| compound | space group | case | theory | remark | result |
|---|---|---|---|---|---|
| Cu(111) (clean surface) | - | reaction [C4H10N]* + HfCp(NMe2)3 → NMe2* + [C4H10N]Hf(C5H5)(NMe2)2 (HfCp(NMe2)3 = (cyclopentadienyl)tris(dimethylamido)hafnium) at a full inhibitor layer of butylamine (bound by BuNH2 → C4H10N* + ½ H2; 6.1 per nm²), less one molecule per cell,, cell footprint 1.48 nm² | optB88-vdW//r²SCAN+rVV10 | not checked against measurements; a higher saddle may lie on the way; an inhibitor lifts off the surface, over an unknown barrier; from a constrained structure, not a true saddle; includes a rearrangement of the surface; the top may be a constrained point on the way into the layer | ΔETS (vs. separated reactants) 1.84 eV; activation barrier from the adsorbed state 2.62 eV |
| alpha-Ti | P63/mmc, #194 | V_Ti-mediated Sn_Ti diffusion, path: the lowest for long-range travel within one plane | r²SCAN | - | E_mig 0.52 eV |
| the reaction cyclo[CH(SiCl2)CHCHCHCH]* → cyclo[CH(SiCl)CHCHCHCH]* + Cl* on Ni-terminated δ-Ni2Si(100) (axes b < a < c) | - | - | rev-vdW-DF2 | this method missed its lab check | energy barrier for the surface reaction from the adsorbed initial state 0.28 eV |
| W(110) (clean surface) | - | reaction Ru(cymene)(chd) → RuC16H20* + H* + H* (in which further bonds part too; Ru(cymene)(chd) = (1,3-cyclohexadiene)(p-cymene)ruthenium), cell footprint 1.13 nm² | rev-vdW-DF2//r²SCAN+rVV10 | r2SCAN+rVV10 missed its lab check on barriers; from a constrained structure, not a true saddle | ΔETS (vs. separated reactants) -3.23 eV |
| the reaction Si(CH3)3* → Si(CH3)2* + CH3* on Al-terminated θ-CuAl2(001) | - | - | optB88-vdW//rev-vdW-DF2 | not checked against measurements | reaction energy with each species adsorbed separately -0.08 eV |
| rutile TiO2 | - | (100) film strained 25% of the way to the lattice of SnO2, space group Pnn2, the ideal rutile cell's axes | LDA | not checked against measurements | cell parameter a 4.463 Å; length of lattice vector b 4.595 Å; c-axis length 2.987 Å; Vf.u. 30.63 Å^3 |
| amorphous Ga-Zn oxide (Ga:Zn = 1:5) | - | Ga atom (neighbours O at 1.83, 1.86, 1.86 and 1.89 Å; nearest metal Zn at 2.91 Å; 5.05 Å from the defect) at an O vacancy (charge +1; the missing O was bonded to 4 Zn; nearest metals Zn at 1.8 Å, Zn at 2.3 Å, Zn at 2.5 Å, Zn at 2.7 Å and Zn at 3.1 Å) | r²SCAN | not checked against measurements; a learned potential made the glass; it may ionize in a larger cell; this method's Ga and In couplings were 30 to 70% too small in two measured radicals; the isotropic part lacks core polarization; this form is never the stable one in HSE06 | Ga-69 isotropic HFCC 92.6 MHz; ⁶⁹Ga hyperfine tensor principal component with the smallest absolute value 89.6 MHz; intermediate-magnitude principal value of the ⁶⁹Ga hyperfine tensor 89.8 MHz; principal value of A(⁶⁹Ga) with the largest magnitude 98.5 MHz |
| a free-standing (110) film of 10 cation layers cut from zinc blende (F-43m) AlN | - | indexed on a 4.4 × 4.4 × 4.4 Å cell, bare | r²SCAN+rVV10 | not checked against measurements | mean metal–ligand bond distance ⟨d⟩ in metal layer 1 numbered from the surface and averaged over the two faces 1.801 Å; mean metal–ligand bond distance ⟨d⟩ in metal layer 2 numbered from the surface and averaged over the two faces 1.885 Å; mean metal–ligand bond distance ⟨d⟩ in metal layer 3 numbered from the surface and averaged over the two faces 1.894 Å; mean metal–ligand bond distance ⟨d⟩ in metal layer 4 numbered from the surface and averaged over the two faces 1.889 Å; mean metal–ligand bond distance ⟨d⟩ in metal layer 5 numbered from the surface and averaged over the two faces 1.889 Å |
| amorphous gallium-zinc oxide (1:2 Ga:Zn) | - | Zn atom (with a share of the trapped electrons; neighbours O at 2.01, 2.04 and 2.08 Å; nearest metal Zn at 2.50 Å; 1.87 Å from the defect) at an O vacancy holding one H (charge -1; as H on metal; the missing O was bonded to 4 Zn; nearest metals Zn at 1.6 Å, Zn at 1.8 Å, Zn at 1.9 Å, Zn at 2.1 Å and Zn at 2.9 Å) | r²SCAN | not checked against measurements; a learned potential made the glass; it may ionize in a larger cell; metals trap two of the electrons, and in HSE06 such forms are almost never as stable as charge +1; without the cell's charged background, about 0.2 eV higher per unit of positive charge; with the core hole its sign may differ | initial-state zinc 1s core-electron binding energy minus its mean value in the film without defects 0.54 eV; initial-state contribution to the Zn 1s binding energy shift, referenced to the same atom with no defect present 0.94 eV |
| Si | - | C_i-Ge_Si associate, charge 0, atom: Ge with 4 Si at 2.41 to 2.50 Å, part of the defect | PBEsol ΔSCF on r²SCAN geometries | such values missed their lab check; one k-point can split like atoms by about 0.3 eV | Ge 2p core-level binding energy shift relative to substitutional Ge on the Si site in charge state 0 0.07 eV |
| Ni_i (within the layer) in free-standing single-layer GaSe | - | - | rev-vdW-DF2 | not checked against measurements | formation energy for charge state q = 0, with μ_Ni from face-centered cubic Ni 0.84 eV |
| alpha-quartz SiO2 | - | C_Si-C_Si associate, charge +1, spin 1/2, about C1 symmetry, nucleus: Si with 4 O at 1.61 Å, 4.11 Å from the atom with the most spin | HSE06 | - | spin-up minus spin-down electron count in the atom's Voronoi cell 0.001 electrons; p-orbital spin population in the atom's PAW sphere 0.001 electrons |